| crystal | system | functional | remark | reaction energy of the ligand's uptake [eV] |
|---|---|---|---|---|
| amorphous Al2O3 with 7.2 F per nm² | reaction AlI* + F* + SiI4(g) → AlI2* + SiFI3(g) at a top Al atom (originally bonded to 2 O and 2 F), 1.11 nm² cell | r2SCAN+rVV10 | not checked against measurements; a state may be metastable; one patch of a glass that a learned potential made; the surface is metastable, as it has a lower form | -0.03 |